Relaxed structures from a DFT study of Zn at the Σ9 (221)[1-10] symmetric tilt grain boundary in fcc Rh

They can include metastable forms and reference structures, such as a clean host or a free molecule. Learned potentials proposed many of the starting structures, and made any amorphous part.

A bicrystal and its third vector (Rh151Zn), relaxed in r2SCAN:
152
Lattice="5.3749 8.0623 0.0037 -5.3749 8.0623 0.0037 0.0001 0.0113 24.6034" pbc="T T T"
Rh 0.672 2.047 0.545
Rh -2.017 10.112 0.546
Rh 0.669 10.11 0.545
Rh 3.358 10.109 0.545
Rh -0.674 4.207 1.097
Rh 2.016 4.208 1.104
Rh -0.674 12.27 1.104
Rh 2.015 12.269 1.101
Rh -2.017 6.546 1.677
Rh 0.67 6.547 1.68
Rh 3.358 6.545 1.681
Rh 0.671 14.61 1.68
Rh -3.361 8.729 2.37
Rh -0.673 8.729 2.366
Rh 2.015 8.728 2.365
Rh 4.701 8.728 2.365
Rh 0.671 2.915 3.014
Rh -2.017 10.976 3.026
Rh 0.671 10.978 3.014
Rh 3.358 10.979 3.012
Rh -3.361 5.166 3.601
Rh -0.672 5.166 3.601
Rh 2.013 5.168 3.604
Rh -0.672 13.231 3.604
Rh -4.704 7.389 4.239
Rh -2.017 7.389 4.24
Rh 0.67 7.389 4.243
Rh 3.358 7.391 4.248
Rh -0.675 1.57 4.901
Rh -3.363 9.626 4.913
Rh -0.67 9.626 4.91
Rh 2.017 9.632 4.904
Rh -2.017 3.832 5.511
Rh 0.67 3.833 5.518
Rh -2.017 11.896 5.509
Rh 0.672 11.895 5.518
Rh -3.36 6.05 6.146
Rh -0.673 6.05 6.146
Rh 2.015 6.052 6.152
Rh -0.673 14.114 6.152
Rh -4.699 8.272 6.778
Rh -2.017 8.267 6.787
Rh 0.665 8.272 6.774
Rh 3.358 8.266 6.786
Rh -0.673 2.466 7.392
Rh -3.36 10.532 7.4
Rh -0.674 10.532 7.396
Rh 2.014 10.528 7.396
Rh -2.017 12.774 8.037
Rh -2.017 4.711 8.05
Rh 0.678 4.713 8.056
Rh 0.663 12.775 8.056
Rh -3.361 6.929 8.691
Rh -0.672 6.929 8.691
Rh 2.012 6.932 8.708
Rh -0.67 14.994 8.708
Rh 0.668 1.111 9.286
Rh -2.017 9.189 9.289
Rh 0.674 9.173 9.286
Rh 3.358 9.171 9.284
Rh -0.672 3.366 9.925
Rh 2.006 3.369 9.924
Rh -0.665 11.431 9.924
Rh 2.014 11.428 9.928
Rh -2.016 5.544 10.626
Rh 0.659 5.54 10.624
Zn 3.358 5.527 10.619
Rh 0.683 13.602 10.624
Rh -3.363 7.9 11.191
Rh -0.671 7.9 11.191
Rh 2.018 7.904 11.206
Rh 4.699 7.903 11.202
Rh 0.666 1.99 11.762
Rh -2.017 10.072 11.753
Rh 0.676 10.052 11.762
Rh 3.358 10.066 11.759
Rh -3.362 6.043 12.845
Rh -0.67 6.043 12.845
Rh 2.017 6.044 12.843
Rh -0.674 14.107 12.843
Rh -2.016 3.881 13.398
Rh 0.677 3.886 13.387
Rh -2.016 11.938 13.425
Rh 0.666 11.948 13.387
Rh -0.673 1.546 13.987
Rh -3.357 9.609 13.99
Rh -0.675 9.609 13.986
Rh 2.015 9.608 13.99
Rh -4.699 7.426 14.669
Rh -2.016 7.424 14.663
Rh 0.667 7.426 14.673
Rh 3.359 7.419 14.653
Rh -3.362 5.169 15.308
Rh -0.671 5.169 15.308
Rh 2.016 5.171 15.314
Rh -0.674 13.233 15.314
Rh 0.672 2.924 15.906
Rh -2.016 10.981 15.919
Rh 0.671 10.986 15.906
Rh 3.359 10.984 15.909
Rh -3.362 8.757 16.548
Rh -0.67 8.757 16.545
Rh 2.016 8.761 16.55
Rh 4.701 8.761 16.55
Rh -2.016 6.516 17.201
Rh 0.671 6.518 17.208
Rh 3.359 6.518 17.198
Rh 0.671 14.58 17.208
Rh -0.672 4.257 17.815
Rh 2.015 4.257 17.823
Rh -0.672 12.319 17.823
Rh 2.014 12.319 17.819
Rh 0.672 2.039 18.451
Rh -2.016 10.099 18.45
Rh 0.671 10.101 18.451
Rh 3.359 10.101 18.452
Rh -3.36 7.884 19.081
Rh -0.673 7.884 19.081
Rh 2.015 7.883 19.084
Rh 4.702 7.883 19.08
Rh -2.016 5.622 19.693
Rh 0.671 5.622 19.698
Rh 3.359 5.622 19.694
Rh 0.672 13.684 19.698
Rh -0.673 3.38 20.352
Rh 2.015 3.38 20.357
Rh -0.672 11.442 20.357
Rh 2.015 11.442 20.356
Rh 0.671 1.157 20.996
Rh -2.016 9.218 20.996
Rh 0.672 9.219 20.996
Rh 3.359 9.218 20.996
Rh -3.359 6.969 21.585
Rh -0.673 6.969 21.585
Rh 2.015 6.969 21.588
Rh -0.672 15.031 21.588
Rh -2.016 4.718 22.232
Rh 0.671 4.719 22.235
Rh -2.016 12.782 22.235
Rh 0.672 12.781 22.235
Rh -0.673 2.536 22.916
Rh -3.361 10.597 22.923
Rh -0.672 10.597 22.919
Rh 2.015 10.598 22.92
Rh -4.705 8.261 23.503
Rh -2.016 8.261 23.504
Rh 0.672 8.26 23.499
Rh 3.359 8.257 23.502
Rh -3.36 6.1 24.053
Rh -0.672 6.1 24.053
Rh 2.015 6.098 24.057
Rh -0.672 14.16 24.057

A bicrystal and its third vector (Rh75Zn), relaxed in r2SCAN:
76
Lattice="5.3749 0 0 2.6874 8.0623 0.0103 -0.0001 0.0315 24.6017" pbc="T T T"
Rh 3.36 2.056 0.548
Rh 6.048 2.057 0.543
Rh 2.017 4.215 1.108
Rh 4.704 4.214 1.108
Rh 3.36 6.553 1.681
Rh 6.048 6.551 1.686
Rh 2.017 0.674 2.365
Rh 4.704 0.674 2.365
Rh 3.36 2.919 3.021
Rh 6.048 2.919 3.021
Rh 2.018 5.172 3.607
Rh 4.703 5.172 3.607
Rh 3.36 7.394 4.239
Rh 6.048 7.393 4.25
Rh 2.016 1.567 4.909
Rh 4.705 1.567 4.91
Rh 3.36 3.837 5.519
Rh 6.048 3.836 5.51
Rh 2.018 6.055 6.154
Rh 4.703 6.056 6.154
Rh 0.673 0.223 6.776
Rh 3.361 0.201 6.788
Rh 2.017 2.47 7.398
Rh 4.703 2.47 7.398
Rh 6.048 4.716 8.043
Rh 3.36 4.717 8.06
Rh 4.706 6.927 8.716
Rh 7.39 6.928 8.716
Rh 0.673 1.116 9.293
Rh 3.36 1.098 9.284
Rh 2.026 3.365 9.915
Rh 4.695 3.365 9.915
Rh 3.36 5.523 10.634
Zn 6.048 5.528 10.622
Rh 4.703 7.922 11.208
Rh 7.393 7.922 11.208
Rh 0.673 2.022 11.756
Rh 3.36 2.01 11.769
Rh 4.703 6.075 12.844
Rh 7.393 6.075 12.844
Rh 3.36 3.92 13.374
Rh 6.048 3.905 13.412
Rh 2.017 1.58 13.995
Rh 4.704 1.58 13.995
Rh 6.048 7.448 14.658
Rh 3.36 7.46 14.676
Rh 2.016 5.199 15.308
Rh 4.705 5.199 15.309
Rh 3.36 2.956 15.908
Rh 6.048 2.953 15.919
Rh 2.016 0.729 16.544
Rh 4.704 0.729 16.544
Rh 3.36 6.549 17.207
Rh 6.048 6.548 17.199
Rh 2.017 4.291 17.822
Rh 4.703 4.291 17.822
Rh 3.36 2.072 18.452
Rh 6.048 2.072 18.452
Rh 4.704 7.916 19.083
Rh 7.391 7.916 19.083
Rh 3.36 5.658 19.701
Rh 6.048 5.658 19.698
Rh 2.015 3.417 20.359
Rh 4.705 3.417 20.359
Rh 0.673 1.194 20.995
Rh 3.36 1.192 20.991
Rh 4.704 7.008 21.59
Rh 7.392 7.008 21.59
Rh 3.36 4.76 22.238
Rh 6.048 4.759 22.237
Rh 2.019 2.571 22.914
Rh 4.702 2.571 22.915
Rh 0.673 0.237 23.507
Rh 3.36 0.244 23.502
Rh 4.705 6.14 24.057
Rh 7.39 6.141 24.057

A bicrystal and its third vector (Rh37Zn), relaxed in r2SCAN:
38
Lattice="2.6874 0 0 0 8.0623 -0.0067 0.0001 -0.0204 24.5817" pbc="T T T"
Rh 0.671 2.061 0.548
Rh 2.015 4.217 1.104
Rh 0.671 6.557 1.682
Rh 2.015 0.68 2.364
Rh 0.671 2.925 3.026
Rh 2.015 5.175 3.604
Rh 0.671 7.395 4.239
Rh 2.015 1.57 4.912
Rh 0.671 3.84 5.514
Rh 2.015 6.06 6.155
Rh 0.671 0.222 6.768
Rh 2.015 2.473 7.409
Rh 0.671 4.718 8.046
Rh 2.015 6.944 8.695
Rh 0.671 1.095 9.293
Rh 2.015 3.364 9.928
Zn 0.671 5.541 10.589
Rh 2.015 7.877 11.222
Rh 0.671 1.979 11.753
Rh 2.015 5.961 12.796
Rh 0.671 3.82 13.418
Rh 2.015 1.477 13.972
Rh 0.671 7.352 14.633
Rh 2.015 5.109 15.296
Rh 0.671 2.856 15.903
Rh 2.015 0.623 16.517
Rh 0.671 6.453 17.186
Rh 2.015 4.194 17.808
Rh 0.671 1.97 18.427
Rh 2.015 7.819 19.066
Rh 0.671 5.561 19.682
Rh 2.015 3.317 20.338
Rh 0.671 1.095 20.975
Rh 2.015 6.912 21.573
Rh 0.671 4.661 22.216
Rh 2.015 2.473 22.895
Rh 0.671 0.141 23.489
Rh 2.015 6.041 24.037
